Simulation summary

Within PBEsol on r2SCAN+rVV10 geometries, a perovskite BaTiO₃/BaZrO₃ (111) superlattice (3 and 1 cation planes in turn, stress-free, space group Cm, pseudocubic axes a ≤ b ≤ c) (remark: not checked against measurements; functionals give different space groups) is found to have a mean Born effective charge of Ba along a of 2.77 e, a mean Born effective charge of Ba along b of 2.77 e, a mean Born effective charge of Ba along c of 2.79 e, a mean Born effective charge of Ti along a of 6.53 e, a mean Born effective charge of Ti along b of 6.53 e and a mean Born effective charge of Ti along c of 6.21 e.